formula	case	theory	remark	EB of occupied level 1 (numbered from the HOMO, degenerate levels grouped) [eV]	EB of occupied level 2 (numbered from the HOMO, degenerate levels grouped) [eV]	EB of occupied level 3 (numbered from the HOMO, degenerate levels grouped) [eV]	EB of occupied level 4 (numbered from the HOMO, degenerate levels grouped) [eV]	EB of occupied level 5 (numbered from the HOMO, degenerate levels grouped) [eV]	EB of occupied level 6 (numbered from the HOMO, degenerate levels grouped) [eV]
gaseous FeOF2	name: difluorooxoiron	G0W0@ωB97X-D3(BJ)//ωB97X-D3(BJ)	not checked against measurements	12.1	12.9	13.0	13.7	14.1	14.3
gaseous InMe(OMe)	name: methoxo(methyl)indium	G0W0@ωB97X-D3(BJ)//ωB97X-D3(BJ)	not checked against measurements	7.7	9.5	9.6	10.1	11.0	11.8